Simulation summary

LiIrAl2 (Fm-3m); BLYP; theoretical band-gap energy 0.0 eV